DFT results

Nb2InC MAX phase [P63/mmc]
functional: DFT-r2SCAN
mean Bader effective charge Q_B of Nb: 1.21 e
mean Bader effective charge Q_B of In: -0.54 e
mean Bader effective charge Q_B of C: -1.89 e

Ti5Pt4Au [P4/mmm]
functional: DFT-r2SCAN
mean Bader effective charge Q_B of Ti: 1.39 e
mean Bader effective charge Q_B of Pt: -1.43 e
mean Bader effective charge Q_B of Au: -1.23 e

C19H17NS [P-1]
functional: r2SCAN+rVV10
mean Bader effective charge Q_B of C: 0.02 e
mean Bader effective charge Q_B of H: 0.05 e
mean Bader effective charge Q_B of N: -1.29 e
mean Bader effective charge Q_B of S: 0.00 e

SrAuVTe3 [P2_1/m]
functional: r2SCAN+rVV10
mean Bader effective charge Q_B of Sr: 1.46 e
mean Bader effective charge Q_B of Au: -0.34 e
mean Bader effective charge Q_B of V: 1.17 e
mean Bader effective charge Q_B of Te: -0.76 e

Ni4BP [P4/mmm]
functional: DFT-r2SCAN
mean Bader effective charge Q_B of Ni: 0.15 e
mean Bader effective charge Q_B of B: -0.28 e
mean Bader effective charge Q_B of P: -0.33 e

LiPu4Tl5 [P4/mmm]
functional: DFT-r2SCAN
mean Bader effective charge Q_B of Li: 0.86 e
mean Bader effective charge Q_B of Pu: 0.88 e
mean Bader effective charge Q_B of Tl: -0.88 e

Mg2Ag2Al [C2/c]
functional: DFT-r2SCAN
mean Bader effective charge Q_B of Mg: 1.54 e
mean Bader effective charge Q_B of Ag: -1.40 e
mean Bader effective charge Q_B of Al: -0.28 e

Cd(C2H6OS)2(SCN)2 [P-1]
functional: r2SCAN+rVV10
mean Bader effective charge Q_B of N: -1.40 e
mean Bader effective charge Q_B of H: 0.09 e
mean Bader effective charge Q_B of Cd: 1.32 e
mean Bader effective charge Q_B of C: 0.04 e
mean Bader effective charge Q_B of O: -1.33 e
mean Bader effective charge Q_B of S: 0.71 e